First-principles data

The band of the bend of SiH bonded to two Cl and Si (the higher in wavenumber of 2 such; one mode per cell) at the reacting site after the step SiH2Cl2(g) → SiHCl2* + H* (at the two atoms of one dimer (bare Si and bare Si)) on (2×1) reconstruction of clean Si(001) (2.4 nm² surface cell) was studied in DFT (PBEsol) (remark: the product may have lower forms), where its ω_harm equals 737 cm^-1.
An O atom (bonded to 1 In, 1 Ga and 2 Zn; to 1 In, 1 Ga and 1 Zn without the defect; 3.51 Å from the defect) at an O vacancy (charge +2; the missing O was bonded to 1 In, 1 Ga and 1 Zn; nearest metals In at 1.9 Å, Zn at 2.0 Å, Ga at 2.5 Å, Ga at 3.1 Å and Ga at 3.3 Å) in amorphous InGaZnO4 (cooled at 270 K/ps) was studied in HSE06 on r2SCAN geometries (remark: such values missed their lab check; a learned potential made the glass), where its nuclear quadrupole coupling constant C_Q of ¹⁷O equals -3.56 MHz.
the reaction CH2CHCCH* → CHCHCCH* + H* on Si-terminated IrSi(011) (axes b < a < c) was studied in harmonic transition-state theory on RPBE//rev-vdW-DF2, where its 200 °C forward rate constant, log10(k/s⁻¹) equals 6.0, its 300 °C forward rate constant, log10(k/s⁻¹) equals 7.2, its 400 °C forward rate constant, log10(k/s⁻¹) equals 8.1, its 300 °C reverse rate constant per site at unit coverages, log10(k/s⁻¹) equals 7.2 and its log10 of the reactive uptake coefficient per gas-surface collision at T = 300 °C equals 0.0.
Within TASK, an O dangling bond (backed by one Si) near the interface of SiO2 on Si(001) under 1.5% biaxial compression (5.4 Å deep in a-SiO₂, measured from interface 1) (remark: one site in one model; shallow levels aren't counted; a nearby site is lower; a lower state of another sort isn't counted) is found to have a stable charge q for EV ≤ EF ≤ EC of Si of -1 e.
Within r2SCAN+rVV10, the reaction Si-N + HCl → Si-Cl + H-N of one molecule with one Si-N bond in hydrogenated amorphous silicon carbonitride (SiCN:H) with 39% H (modelled as Si36N22C28H54) (at one 1.77 Å bond picked as typical, with the attacked Si bonded to 1 N and 3 C, and the leaving N to 3 Si at angles of 113° and 119° to the bond, in the product) (remark: the glass is a bond-switching model) is found to have a Si–N distance (attacked atom to leaving atom) of 3.30 Å, a distance between the attacked Si and the Cl of the molecule of 2.14 Å, a Cl(molecule)–H(transferred) distance of 2.15 Å and a distance of the transferred hydrogen atom from the leaving nitrogen atom of 1.02 Å.
C at an interstitial site (Cᵢ) in zinc-blende SiGe (an ordered alloy, charge -1, spin 1/2, about Cs symmetry, nucleus: Si with 4 Ge at 2.38 to 2.40 Å, 5.74 Å from the atom with the most spin, mean of 4 alike) was studied in DD-PBE0 on HSE06 geometries (remark: the isotropic part lacks core polarization), where its ²⁹Si isotropic hyperfine coupling constant equals -21.1 MHz and its axial spin-dipolar term b of the ²⁹Si A-tensor (A∥ = a_iso + 2b) equals -1.30 MHz.
Substitutional Ge on the Si site at the (4,1) stacking fault on the (0001) plane in carborundum (No. 186) (4H polytype, Zhdanov notation read towards the Si face, charge state 0) was studied in HSE06 on r2SCAN geometries (VASP) (remark: not checked against measurements), where its segregation energy at the site closest to the fault plane (relative to the bulk hexagonal site, negative if bound) equals 0.019 eV and its segregation energy E_seg for the most favorable site near the fault (referenced to the hexagonal site in the bulk, negative values indicate attraction) equals 0.001 eV.
Within r2SCAN+rVV10, wurtzite AlN with 4.17% Gd on the cation sublattice (zero pressure, single Al₄₆Gd₂N₄₈ SQS realization, uniform (no nucleation or domain walls) switching through the layered hexagonal structure) is found to have a spontaneous polarisation along c, taken as half the switched charge of 131.7 μC/cm², a mean anion displacement between the two polarization states, relative to the cations of 1.180 Å and an anion effective charge Z_eff averaged over its displacement of -2.97 e.
Within DFT (PBEsol), the band of the O-H stretch of weakly hydrogen-bonded OH bonded to Si (2 modes per cell) at the reacting site before the step O-H* + SiMe3Cl → O-SiMe2Cl* + CH4 on α-cristobalite SiO2(101) with 4.9 single silanols per nm² (1.6 nm² cell) is found to have a d_avg of the bonds involved in the stretching mode of 0.985 Å.
O at an interstitial site in amorphous In-Ga oxide (In:Ga = 1:1 at. ratio) (mean over sites, Fermi level at the conduction band minimum, against ½O₂) was studied in DFT (r2SCAN) (remark: a learned potential made the glass; not checked against measurements, and a related check on crystals missed), where its defect formation energy E^f[X^q] for q = 0 equals 0.92 eV and its defect formation energy E^f[X^q] for q = -2 equals -0.68 eV.
CHNH₂(ads) → CNH₂(ads) + H(ads) on the Ru(0001) surface was studied in harmonic transition-state theory on RPBE//rev-vdW-DF2, where its 200 °C forward rate constant, log10(k/s⁻¹) equals 12.5, its 300 °C forward rate constant, log10(k/s⁻¹) equals 12.7, its 400 °C forward rate constant, log10(k/s⁻¹) equals 12.8 and its 300 °C reverse rate constant per site at unit coverages, log10(k/s⁻¹) equals 6.7.
Within HISS, 1:4:1 amorphous In-Ga-Zn oxide (In:Ga:Zn atomic ratio) (remark: a learned potential made the glass; larger cells give narrower gaps) is found to have a calculated gap with band-tail states included of 3.92 eV.
Within r2SCAN+rVV10, an unsupported 6-cation-layer HfO₂ (100) slab cleaved from the monoclinic P21/c phase (with 3 adsorbed H₂O per face in a 27 Å² surface unit cell) (remark: not checked against measurements; some molecules are loosely bound and turn easily; sensitive to the arrangement of H) is found to have an interlayer spacing between cation layers 1 and 2 (numbered from the surface with the higher vacuum level) of 2.241 Å, an interlayer spacing between cation layers 2 and 3 (numbered from the surface with the higher vacuum level) of 2.779 Å, an interlayer spacing between cation layers 3 and 4 (numbered from the surface with the higher vacuum level) of 2.239 Å, an interlayer spacing between cation layers 4 and 5 (numbered from the surface with the higher vacuum level) of 2.778 Å and an interlayer spacing between cation layers 5 and 6 (numbered from the surface with the higher vacuum level) of 2.236 Å.
Al-terminated CsCl-type IrAl(100) with a flat, clean surface (primitive surface cell) was studied in PBEsol + Boltzmann transport (remark: the same calculation in r2SCAN missed its lab check on pure metals), where its complement of the specularity parameter, 1 - p (0 for specular scattering) equals 0.007, its excess resistivity × film thickness per surface, thick-film limit equals 0.34 μΩ cm nm, its drift-momentum loss fraction 1 − p on electron scattering, as calculated before relaxation (specular = 0) equals 0.010 and its (ρ_film − ρ0)·t/2 for a thick film with two identical, totally diffuse surfaces equals 48.34 μΩ cm nm.
The reaction C4H11OSi* + H* → C4H12OSi at a full inhibitor layer of butylsilane (bound by SiH3(nBu) + H* → SiC4H11* + H2; 2.7 per nm²) on a-Al₂O₃ slab with 7.2 surface OH per nm² (surface cell area 1.11 nm²) was studied in transition-state theory on rev-vdW-DF2//r2SCAN+rVV10 (remark: r2SCAN+rVV10 missed its lab check on layers' densities and losses; one patch of a glass that a learned potential made; the loss may only thin the layer; the reference surface relaxed to a lower form; the slab has a lower form), where its log10 of the net rate per site in s⁻¹ at 150 °C, ignoring competing reactions equals 2.1, its log10 of the net rate per site in s⁻¹ at 250 °C, ignoring competing reactions equals 5.4, its log10 of the net rate per site in s⁻¹ at 350 °C, ignoring competing reactions equals 7.6 and its log10 of the net rate per site in s⁻¹ at 450 °C, ignoring competing reactions equals 9.2.
The reaction Mg(Me2amd)2* → Mg vacancy + Mg(Me2amd)2(g) (Me2amd = N,N'-dimethylacetamidinate) at a top Mg atom (originally bonded to 5 Cl) on (101̄4)-oriented MgCl₂ surface (1.56 nm² supercell) was studied in r2SCAN+rVV10 (remark: not checked against measurements), where its desorption energy (E_des) of the etch product equals 3.06 eV.
Within hybrid DFT (HSE06), an Au-for-Hf substitution (Au_Hf) in hafnium zirconate (No. 65) (remark: a further charge may be stable) is found to have a maximum stable charge state of 1 e and a lowest stable defect charge state of -3 e.
The reaction Ru(chd)(CO)3 → RuC9H8O3* (in which its C bonds to the surface's O; Ru(chd)(CO)3 = tricarbonyl(1,3-cyclohexadiene)ruthenium) on hydroxylated m-ZrO₂(1̄11) with 4.5 bridging OH/nm² (surface cell area 1.33 nm²) was studied in r2SCAN+rVV10, where its C–O bond length of the newly formed bond in the product equals 1.36 Å.
Within transition-state theory on ωB97M-V//r2SCAN+rVV10, HfI4 adsorbed on a full inhibitor layer of acetylacetone (enol) (bound by Hacac + NH2* → C5H7O2* + NH3; 3.4 per nm²), less one molecule per cell, on amorphous Si3N4 with 4.3 NH2 and 4.3 NH per nm² (1.16 nm² cell, gas at 10 Pa) (remark: not checked against measurements; one patch of a glass that a learned potential made; the slab has a lower form; with estimated vibrations) is found to have a lg θeq for molecular adsorption at 250 °C, with no reactions considered of 0.0.
the formation of [Ru(C₂H₃N₃)(H₂O)₅]²⁺ from [Ru(H₂O)₆]²⁺ and C₂H₃N₃ in aqueous solution with release of H₂O (ligand, in any protonation state: 1,2,4-triazole) was studied in PBE0-D3(BJ)/SMD//B3LYP-D4 with no outer waters (remark: the same calculation in ωB97M-V/SMD missed its lab check; the method's mean absolute error on like measurements is 8.8 log units), where its lg K for complex formation at 25 °C equals 9.7.
the Si vacancy on Si-terminated fluorite CoSi2(111) (ideal cut, lowest-energy termination) was studied in RPBE + transition-state theory with r2SCAN vibrations (remark: the same calculation in r2SCAN missed its lab check on pure metals' adatoms; the vibrations may not be converged with the k-points; the vibrations' electronic state is unsure; this ideal face wouldn't be stable in equilibrium), where its log10 of the defect diffusion coefficient in cm²/s at 300 °C equals -10.2, its log10(δD_s / cm³ s⁻¹) at 100 °C, stoichiometric crystal equals -37.9, its log10(δD_s / cm³ s⁻¹) at 300 °C, stoichiometric crystal equals -28.3 and its log10(δD_s / cm³ s⁻¹) at 400 °C, stoichiometric crystal equals -25.6.
Within rev-vdW-DF2, the sublimation Zr2(C6H18N4Si)2(NMe2)4(s) → Zr2(C6H18N4Si)2(NMe2)4(g) (C6H18N4Si has SMILES CN(C)[Si]([N-2])(N(C)C)N(C)C) (molecular crystal, space group C2/c, 2 formula units per primitive cell) (remark: this method missed its lab check on differences between like compounds; this functional's sublimation energies depend on the pseudopotentials) is found to have a ΔE_sub (static, no vibrations) of 172.7 kJ/mol, a molar sublimation enthalpy Δ_subH_m(298 K) of 170.3 kJ/mol, a ΔE (crystal → unrelaxed gas-phase molecules) of 178.7 kJ/mol and an energy change on relaxing an isolated molecule from its crystal geometry of -6.0 kJ/mol.
Within ωB97M-V//ωB97X-D3(BJ), the gas-phase dissociation AsHBr⁺ → AsBr + H⁺ (remark: not checked against measurements) is found to have a reaction energy for dissociation at 0 K of 7.47 eV.
Within DFT (r2SCAN), Si_Hf in the W(110)/m-HfO₂(010)/W(110) stack (2.8 Å from the outer electrode plane, interface 1, nearest neighbours 5 O, 9.4×10¹³ per cm²) (remark: one site in one model; includes another atom's leaving its site; only its sign was checked against measurements) is found to have a ΔΦB,n (> 0 when the effective work function increases) of -0.03 eV.
the gas-phase reaction MoCl4(thf)2 → MoCl4(thf) + THF (thf: tetrahydrofuran) was studied in a collision-limit estimate on r2SCAN-D4//PBE0-D3(BJ) (remark: not checked against measurements; at the collision or kT/h limit), where its log10 of the upper limit to the high-pressure-limit rate constant (s⁻¹) at 200 °C equals 13.0.
polar orthorhombic (Pca21) Hf0.5Zr0.5O2 with In on 6.25% of the cation sites and Ta on 6.25% of the cation sites (stress-free, one quasi-random Hf14Zr14In2Ta2O64 cell, single domain, axis 1 the long one and 3 along the polarization as counted from fluorite) was studied in DFT (PBEsol) (remark: not checked against measurements), where its d33 equals -2.2 pm/V, its d31 equals -3.7 pm/V, its d32 equals -1.9 pm/V, its d15 equals -3.2 pm/V, its d24 equals 8.4 pm/V and its d33,f piezo coefficient of a clamped thin film (c-axis direction) equals -4.01 pm/V.
intralayer Mn interstitial in free-standing monolayer 2H-WS₂ was studied in hybrid DFT (HSE06) (remark: the same atoms are lower as another defect; not checked against measurements), where its binding energy of the free neutral atom to the sheet (positive if bound) equals -4.46 eV.
tantalum oxide (Ta₃O₈) (No. 51) was studied in optB88-vdW//rev-vdW-DF2 (remark: not checked against measurements; open d shells are described poorly without a U), where its formation energy per atom equals -2.9 eV per atom.
Within HISS, a Si dangling bond (Si_2O≡Si•) near the interface of the HfO₂/SiO₂ stack with Si(001) (model 2) (0.6 Å into the Si from interface 1, the upper (001) face of Si against SiO2, Fermi level at the VBM of Si, against H2 molecules) (remark: one site in one model; not checked against measurements) is found to have a formation energy of the charge state +1 defect from the hydrogen-passivated site of 1.09 eV, a formation energy of the charge state 0 defect from the hydrogen-passivated site of 1.45 eV and a formation energy of the charge state -1 defect from the hydrogen-passivated site of 2.90 eV.
the gas-phase dissociative ionization e⁻ + BH3(NCMe) → BH2(NCMe) + H⁺ + 2 e⁻ (NCMe: acetonitrile) was studied in ωB97M-V//ωB97X-D3(BJ) (remark: not checked against measurements), where its thermochemical threshold at 0 K equals 16.65 eV.
O_i in an m-HfO₂(010) stack with Mo(110) electrodes on both sides (separation of 1.5 Å from the electrode's top atomic plane facing interface 1, areal concentration 9.4×10¹³ cm⁻²) was studied in LAK (remark: one site in one model; only its sign was checked against measurements), where its ΔΦB,n (> 0 when the effective work function increases) equals 0.05 eV.
NH₃ adsorbed on CoAl(110) exposing both Al and Co atoms was studied in rev-vdW-DF2, where its shortest N–Co bond length between adsorbate and surface equals 2.06 Å and its r_max(N–H), adsorbate-internal bonds equals 1.03 Å.